Computed values

RPBE predicts that Cu at the Σ5 (001) twist boundary in face-centred cubic Rh (Γ = 1/0.72 atoms/nm²) (remark: only its sign in r2SCAN was checked against measurements) has a ΔW_sep per solute atom (Rice-Wang), solute at the most stable site of either fracture surface, negative for embrittlement of -0.30 eV.
r²SCAN predicts that O at the Σ9 (114)[1-10] symmetric tilt grain boundary in fcc Ir (one solute atom per 1.25 nm²) (remark: only its sign was checked against measurements; the parted cell's thin grains changed as it relaxed) has a Δ(2γ_int) per solute atom in the Rice-Wang model, solute in the as-cleaved position (negative = embrittling) of -1.27 eV and a ΔW_sep per unit area, no solute redistribution after cleavage of -0.16 J m-2.
RPBE predicts that Cl at a Ni site of the [001] Σ5 (210) symmetric tilt grain boundary in C1 (CaF2-type) NiSi2 (Γ = 1/1.30 atoms/nm²) (remark: not checked against measurements; a lower, rearranged form isn't counted; the cut leaves faces that lie above the crystal's plain ones) has a Δ(2γ_int) per solute atom in the Rice-Wang model, solute in the as-cleaved position (negative = embrittling) of -2.67 eV.
GGA-PBEsol gives P substituting for Ni at the Σ7 (321)[-111] symmetric tilt grain boundary in CsCl-type NiAl (one solute atom per 0.92 nm²) (remark: not checked against measurements) a ΔW_sep per solute atom (Rice-Wang), solute at the most stable site of either fracture surface, negative for embrittlement of -0.94 eV.
r²SCAN gives interfacial H in the Ir(111)/SiO2(0001) coincidence interface (crystalline SiO2, α-quartz structure, O-terminated) (one impurity atom per 0.83 nm², near-coincidence match of 13:4 surface cells, in-plane rotation 13.9°, misfit accommodated by straining SiO2 -0.4% and -0.4%) (remark: this method missed its lab check; an idealized interface, with no sites tried inside the SiO2; the partner has distorted; the fracture surfaces are metastable; the bare oxygen-rich face may have a lower form) an effect of solute on work of separation, per solute atom, Rice-Wang (positive = cohesion-enhancing, negative = embrittling), Ir-side fracture surface carrying the solute of 0.85 eV and a change in ideal work of separation per area, solute remaining on the Ir surface of 0.16 J m-2.
RPBE gives W substituting for Rh at the Σ3 (112)[1-10] symmetric tilt grain boundary in RhAl with the CsCl structure (Γ = 1/0.87 atoms/nm²) (remark: not checked against measurements) a Δ(2γ_int) per solute atom in the Rice-Wang model, solute in the as-cleaved position (negative = embrittling) of 1.33 eV.
RPBE gives W substitution for Al at the (112)[1-10] symmetric tilt GB in CuAl2 (θ phase) (Γ = 1/0.83 atoms/nm²) (remark: not checked against measurements; the fracture surfaces are metastable) a ΔW_sep per solute atom (Rice-Wang), solute at the most stable site of either fracture surface, negative for embrittlement of 0.12 eV.
RPBE predicts that Si at the (21-31) twin boundary in hcp Ru (Γ = 1/0.93 atoms/nm²) (remark: only its sign in r2SCAN was checked against measurements) has a ΔW_sep per solute atom (Rice-Wang), solute at the most stable site of either fracture surface, negative for embrittlement of -0.60 eV.